DFT results

Task: estimate the DFT-r2SCAN result for an O atom (bonded to 2 Ga and 1 Zn; 3.86 Å from the defect) at an O vacancy holding two H (charge +2; as one H on metal and a hydroxyl; the missing O was bonded to 1 In, 1 Ga and 1 Zn; nearest metals Zn at 1.9 Å, In at 2.1 Å, Ga at 2.7 Å, Zn at 3.4 Å and Zn at 3.4 Å) in low-density amorphous InGaZnO₄ (5.53 g/cm³) (remark: not checked against measurements; a learned potential made the glass; without the cell's charged background, about 0.2 eV higher per unit of positive charge; with the core hole its sign may differ).
Answer: initial-state O 1s binding-energy shift (relative to its element's mean in the defect-free film) 0.23 eV and initial-state O 1s binding-energy shift (relative to the same atom without the defect) 0.01 eV

Q: What does DFT-r2SCAN give for an O atom (bonded to 1 In and 3 Ga; 2.64 Å from the defect) at interstitial H (charge -1; as H on metal; nearest metals Ga at 1.7 Å, Ga at 2.2 Å, In at 2.3 Å, In at 2.9 Å and Ga at 3.1 Å) in amorphous In-Ga oxide (In:Ga = 1:1) (remark: not checked against measurements; a learned potential made the glass; usually not the lowest form at this charge; includes a lasting rearrangement of the glass; without the cell's charged background, about 0.2 eV higher per unit of positive charge; with the core hole its sign may differ)?
A: The initial-state O 1s binding-energy shift (relative to its element's mean in the defect-free film) is -0.14 eV and the initial-state O 1s binding-energy shift (relative to the same atom without the defect) is -0.14 eV.